Simulation summary

At the r2SCAN+rVV10 level, C<sub>22</sub>H<sub>24</sub>N<sub>2</sub>O<sub>6</sub>S (space group P1) shows an atomic volume of 9.4 Å³ per atom.

At the r2SCAN level, Cr<sub>2</sub>PbBaO<sub>8</sub> (space group C2/m) shows an atomic volume of 17.2 Å³ per atom.

At the r2SCAN level, ZnNiSrGe<sub>2</sub> (space group I-4m2) shows an atomic volume of 18.6 Å³ per atom.

According to r2SCAN, YZrPSe (space group R3m) has an atomic volume of 21.5 Å³ per atom.

According to r2SCAN, Sn<sub>3</sub>PtSr (space group I4mm) has an atomic volume of 26.3 Å³ per atom.

According to r2SCAN, W<sub>5</sub>V<sub>8</sub> (space group R-3m) has an atomic volume of 14.4 Å³ per atom.

At the r2SCAN level, Bi<sub>4</sub>Pd<sub>5</sub>Mg<sub>4</sub> (space group R3m) shows an atomic volume of 21.2 Å³ per atom.

According to r2SCAN+rVV10, ZnAu2I4 (space group I-42m) has an atomic volume of 33.9 Å³ per atom.